a-In–Ga–Zn–O with cation ratio In:Ga:Zn = 1:2:1, H atom (neighbours In at 1.86 Å (which has 4 O), Zn at 1.87 Å (3 O), Ga at 2.19 Å (3 O); nearest O at 2.68 and 2.73 Å) at an O vacancy holding one H (charge 0; as H on metal; the missing O was bonded to 2 In and 1 Ga; nearest metals Zn at 1.7 Å, Ga at 1.9 Å, In at 2.4 Å, In at 2.5 Å and In at 3.8 Å) by r²SCAN (remark: a learned potential made the glass; it may ionize in a larger cell; this form is never the stable one in HSE06) → s-channel spin population in the atom's projector augmented-wave sphere 0.013 electrons
pristine TiN(100), C atom (bonded to 3 C, and to Ti of the surface) of intact adsorbed benzaldehyde, adsorption density 0.86 nm⁻² by r2SCAN ΔSCF on r2SCAN+rVV10 geometries (remark: its lab check passed, but had no case like this) → C 1s core-electron binding energy (CEBE) from EF on a scale anchored to one measured line 285.10 eV
an extra Li atom in amorphous SiBCN with 8% H, charge +1, mean over cells by HSE06 on r2SCAN geometries (remark: not checked against measurements; the glass is a bond-switching model; the guest binds to a flaw of the glass in some cells) → migration barrier over 10 Å from the lowest-energy site 1.23 eV
the aqueous reaction HF + SiF2(NH2)2 → NH3 + SiF3(NH2), undissociated molecules at 1 mol/L in pure water, no explicit solvent by ωB97M-V/SMD//B3LYP-D4 (remark: checked against only a few measurements; the continuum hydrates HF too weakly) → ΔrG(25 °C) -63.4 kJ mol⁻¹, Eel(products) − Eel(reactants) -60.9 kJ mol⁻¹
α-alumina, point defect Sb_Al, charge state -2, off-center Sb, phonon-carrier scattering neglected, directionally averaged by PBEsol (partly with r2SCAN force constants) + T-matrix and Boltzmann transport (remark: the same calculation in r2SCAN missed its lab check on dopants that give free carriers; the defect's scattering is probably a little low; may not be converged in the phonon mesh; the change in the bonds probably reaches beyond the atoms calculated) → lattice thermal conductivity κL (300 K, 1e17 defects/cm³) 36.4 W/(m·K), lattice component of the thermal conductivity at room temperature with 1 × 10¹⁸ defects per cm³ 36.1 W/(m·K), κ_lat(300 K) at a defect concentration of 1×10¹⁹ cm⁻³ 33.2 W/(m·K), κL at room temperature with 1 × 10²⁰ defects/cm³ 22.3 W/(m·K), kL (300 K, defect conc. 1e21 cm⁻³) 9.55 W/(m·K)
a free-standing (001) film of 10 cation layers cut from rutile (P42/mnm) TiO2, 2×2 cell, with 2 NH3 taken up on each face per 84 Å² cell by LDA on r2SCAN+rVV10 geometries (remark: not checked against measurements) → E_surf (mean of both faces, relative to the crystal and free NH3 at 0 K) 1.01 J m-2, energy of adsorption on the initially bare film, per NH₃ (negative when energetically favoured) -1.511 eV
the reaction CH3OH* → CH2OH* + H* on Mo(111) by optB88-vdW//rev-vdW-DF2 (remark: the same calculation in rev-vdW-DF2 missed its lab check) → ETS − EIS, with the adsorbed reactant as initial state 0.88 eV, saddle-point energy with respect to the gaseous reactant -0.05 eV
fluorinated w-ZnO(101̄0) (11.9 F/nm²), reaction Zn(NH3)2* + 2 F* → Zn vacancy + ZnF2(NH3)2(g) at a top Zn atom (originally bonded to 4 F and 1 O), lateral cell area of 1.34 nm² by ωB97M-V//r2SCAN+rVV10 (remark: not checked against measurements; the surface is metastable, as it has a lower form) → desorption energy of the etching product 3.35 eV
CH adsorbed on Ir(111), simulation cell of 1.03 nm² in the surface plane by rev-vdW-DF2 → WF at 13.6 per nm² 3.21 eV, adsorbate Bader charge, averaged over the adlayer, at 13.6 adsorbates/nm² -0.31 e, WF at 15.5 per nm² 2.98 eV, adsorbate Bader charge, averaged over the adlayer, at 15.5 adsorbates/nm² -0.31 e
SiO₂ (amorphous, ordinary density, from bond switching), one CH4 molecule, at rest in the lowest-energy site of one cell, centered 3.07 Å from the nearest atom of the pristine glass, shortest contact H–O 2.56 Å by r2SCAN+rVV10 (remark: the glass is a bond-switching model) → q_Bader(molecule) 0.01 e, internuclear distance of the longest bond in the molecule 1.092 Å, max. glass-atom displacement 0.10 Å, host strain energy 0.02 eV
hydrogenated amorphous silicon carbide (SiC:H) with 42% H (modelled as Si40C44H60), reaction Si-H + HF → Si-F + H2 of one molecule with one Si-H bond, mean over 3 typical bonds by PBE0-D3(BJ) on r2SCAN+rVV10 geometries (remark: barely checked against measurements; the glass is a bond-switching model; probably about 0.2 eV too low, to judge by coupled cluster on molecules) → energy of the transition state with respect to the separated reactants (free molecule and glass) 1.47 eV, barrier height from the molecule's lowest-energy configuration adjacent to the bond 1.77 eV
gaseous AlCl(OtBu), name: (tert-butoxo)chloroaluminium by ωB97M-V//ωB97X-D3(BJ) → Al 3s character of the vertically ionized orbital 48 %, Al 3p character of the vertically ionized orbital 25 %, Cl 3p character of the vertically ionized orbital 14 %, proportion of the orbital vacated on vertical ionisation lying outside the occupied shells of the free atoms 6 %, r_rms (ionized orbital, vertical ionization) 1.8 Å
V_O–N complex near the a-Al₂O₃/bixbyite In₂O₃(001) interface, a-Al₂O₃ side of interface 1, d = 5.2 Å by HSE (remark: one site in one model; the passivant doesn't stay bonded at the defect; includes a wider rearrangement of the stack; this method missed its lab check) → +4/+3 thermodynamic transition level with respect to the VBM of bixbyite In₂O₃ 1.55 eV
graphite(0001), one impact of a neutral 5 eV Ar atom, incident at 45° from the normal, on a line that passes 2.00 Å from C at the top and 1.01 Å from C at the top, slab at 0 K by r2SCAN molecular dynamics (remark: not checked against measurements; one trajectory, not a mean) → number of substrate bonds left broken 0.00
formation of the SiHBr₂⁺/F⁻ ion pair in electron collisions with free SiHFBr₂ molecules by r2SCAN-D4//ωB97X-D3(BJ) (remark: not checked against measurements) → Eth (thermochemical, 0 K) 10.80 eV
gaseous trimethoxyphosphine (P(OMe)3), P atom (bonded to 3 O), isolated gas-phase molecule by r2SCAN+rVV10 → shortest P–O bond 1.61 Å, longest P-O bond distance 1.65 Å
amorphous InGaZnO4 (cooled at 270 K/ps), O atom (bonded to 3 In and 1 Zn; 2.56 Å from the defect) at an O vacancy holding one H (charge -1; as H on metal; the missing O was bonded to 2 In and 1 Ga; nearest metals Zn at 1.5 Å, In at 1.9 Å, Zn at 2.1 Å, Zn at 2.6 Å and Ga at 3.0 Å) by HSE06 on r2SCAN geometries (remark: such values missed their lab check; a learned potential made the glass; metals trap two of the electrons, and in HSE06 such forms are almost never as stable as charge +1; includes a lasting rearrangement of the glass) → ¹⁷O quadrupolar coupling constant C_Q 1.49 MHz
GaSb [F-43m], B on Ga's site at the coherent twin boundary on (111), a rotation twin, charge 0 by r²SCAN → QTAIM charge of B in the site adjacent to the fault plane -0.33 e, shortest interatomic distance from B at the site adjacent to the fault plane (closest site) 2.368 Å, Q_Bader(B), far from the fault -0.33 e, nearest-neighbor distance of B far from the fault 2.369 Å, ΔV_rel at a site remote from the fault plane -25.2 Å^3
charge-compensated Sr-doped tetragonal HfO₂ (P42/nmc) with Sr on 3.12% of cation sites and vacancies on 1.56% of O sites, epitaxially strained to the (111) plane of the polar phase at -3% biaxial strain, in its own lowest-energy orientation, single Hf₃₁SrO₆₃ SQS by r2SCAN+rVV10 (remark: the tetragonal cell is distorted, and is tetragonal only on average) → crystal density 10.254 g cm⁻³, ω_eff of the polar phonons 283 cm⁻¹
monoclinic HfO2 [P21/c], interstitial C, charge +3, spin 1/2, about C1 symmetry, nucleus: O with 1 C at 1.35 Å and 3 Hf at 2.23 to 2.41 Å, 1.35 Å from the atom with the most spin by HSE (remark: this charge is never the stable one) → a_iso(¹⁷O) -25.1 MHz, ¹⁷O anisotropic hfi parameter (A∥ − a)/2 -16.8 MHz, ¹⁷O CQ -7.78 MHz, asymmetry of the EFG tensor 0.45, spin-up minus spin-down electron count in the atom's Voronoi cell 0.091 electrons, net s-electron spin within the atom's projector augmented-wave sphere 0.003 electrons
gaseous NiCp, name: (cyclopentadienyl)nickel by ωB97M-V without VV10//ωB97X-D3(BJ) (remark: not checked against measurements) → electronic contribution to the mean static polarizability 11.5 Å^3
oxygen vacancy with incorporated fluorine near the interface of amorphous SiO₂ on amorphous InGaZnO₄, model 2, a-SiO₂ side of interface 1, d = 1.7 Å by HISS (remark: one site in one model; shallow levels aren't counted; a nearby site is lower; a lower state of another sort isn't counted; includes a wider rearrangement of the stack) → stable defect charge at EF − EV = 0, with EV that of a-InGaZnO₄ 1 e, stable charge state at the CBM of amorphous InGaZnO₄ -1 e
Al on N's site in a stack of amorphous Al₂O₃ between TiN(001) electrodes with 5.2 more O per nm², z = 2.1 Å from the electrode's outer plane, interface 1, 5 Ti coordination, 8.6×10¹³ cm⁻² by GGA-PBEsol (remark: one site in one model; the defect moves or rebonds away from this site; includes another atom's leaving its site) → aluminum Bader charge 2.53 e
a-In–Ga–Zn–O with cation ratio In:Ga:Zn = 3:1:2, O atom (bonded to 1 In, 1 Ga and 1 Zn; 3.67 Å from the defect) at an O vacancy (charge 0; the missing O was bonded to 2 In and 1 Ga; nearest metals In at 1.5 Å, In at 1.6 Å, Ga at 2.9 Å, Ga at 3.1 Å and In at 3.4 Å) by r²SCAN (remark: such values missed their lab check; a learned potential made the glass; it may ionize in a larger cell; includes a lasting rearrangement of the glass) → ¹⁷O quadrupolar coupling constant C_Q 4.77 MHz, asymmetry ηQ of the quadrupole coupling tensor 0.23